Calculated properties

Task: estimate the r2SCAN result for rhombohedral BaIr2Zn (R3m, no. 160).
Answer: nearest neighbours (Ir–Ir) 2.55 Å, nearest neighbours (Ir–Zn) 2.59 Å and nearest neighbours (Ba–Zn) 3.09 Å

Q: What does r2SCAN give for tetragonal AlCaHfIr2 (I-4m2, no. 119)?
A: The nearest neighbours (Ir–Ir) is 2.56 Å, the nearest neighbours (Hf–Ir) is 2.61 Å, the nearest neighbours (Ir–Al) is 2.61 Å and the nearest neighbours (Ca–Ir) is 3.23 Å.

Task: estimate the r2SCAN result for orthorhombic B4Ba3H12O3 (Cmc2_1, no. 36).
Answer: nearest neighbours (H–B) 1.22 Å, nearest neighbours (B–O) 1.38 Å and nearest neighbours (Ba–O) 2.61 Å

Task: estimate the r2SCAN result for cubic NiPt2Se4 (Fd-3m, no. 227).
Answer: nearest neighbours (Ni–Se) 2.33 Å and nearest neighbours (Pt–Se) 2.53 Å

Q: What does r2SCAN give for orthorhombic Cr2Pt8Ta (Immm, no. 71)?
A: The nearest neighbours (Cr–Pt) is 2.62 Å and the nearest neighbours (Ta–Pt) is 2.72 Å.

Task: estimate the r2SCAN result for orthorhombic GaIr2Y2 (Immm, no. 71).
Answer: nearest neighbours (Ir–Ga) 2.56 Å and nearest neighbours (Y–Ir) 2.95 Å

Task: estimate the r2SCAN result for tetragonal CuPtTi2 (P4/mmm, no. 123).
Answer: nearest neighbours (Ti–Cu) 2.74 Å and nearest neighbours (Ti–Pt) 2.74 Å

Q: What does r2SCAN give for monoclinic In2La5 (C2/c, no. 15)?
A: The nearest neighbours (La–In) is 3.31 Å.

Q: What does r²SCAN+U give for rhombohedral C3Fe2O9 (R3, no. 146)?
A: The nearest neighbours (C–O) is 1.25 Å and the nearest neighbours (Fe–O) is 1.92 Å.

Task: estimate the r²SCAN+rVV10 result for rhombohedral Ce3K3Te8U (R-3m, no. 166).
Answer: nearest neighbours (U–Te) 3.10 Å, nearest neighbours (Ce–Te) 3.20 Å and nearest neighbours (K–Te) 3.50 Å

Task: estimate the r²SCAN+rVV10 result for monoclinic C4H6CdO2S4 (C2/c, no. 15).
Answer: nearest neighbours (H–C) 1.09 Å, nearest neighbours (C–O) 1.32 Å, nearest neighbours (C–S) 1.69 Å and nearest neighbours (Cd–S) 2.64 Å

Q: What does r2SCAN give for tetragonal Cl2F4K2Se (I4/mmm, no. 139)?
A: The nearest neighbours (Se–F) is 1.93 Å, the nearest neighbours (Se–Cl) is 2.43 Å and the nearest neighbours (K–F) is 3.15 Å.